DFT results

Compound	Symmetry	System	Theory	a_iso(¹¹B) [MHz]	Dipolar hyperfine coupling T of ¹¹B (A∥ = a_iso + 2T) [MHz]	¹¹B quadrupolar coupling constant CQ [MHz]	Site spin magnetisation (Voronoi-cell integration) [electrons]
h-BN	P63/mmc	Be on B's site, at the measured lattice, charge 0, spin 1/2, about C2v symmetry, nucleus: B with 3 N at 1.44 to 1.45 Å, 1.44 Å from the atom with the most spin, mean of 2 alike	PBEsol on HSE06 geometries	-7.46	1.22	3.49	0.001